## orthorhombic PtGe3Ni2Si3 (No. 38), at p = 4 GPa
r2SCAN meta-GGA results
average volume per atom: 14.4 Å³ per atom